{"formula": "a-SiO2 slab with 4.1 surface OH per nm²", "case": "HfCl4 adsorbed on a full inhibitor layer of 1,3-dimethylimidazol-2-ylidene (bound by IMe + H* → C5H9N2*; 0.7 per nm²), surface cell area 1.45 nm², p = 10 Pa", "xc": "transition-state theory on HSE06-D3(BJ)//r2SCAN+rVV10", "remark": "not checked against measurements; one patch of a glass that a learned potential made; the slab has a lower form; with estimated vibrations", "log10 of the equilibrium fractional coverage of the molecular (non-dissociated) precursor state at 250 °C, ignoring its reactions": 0.0}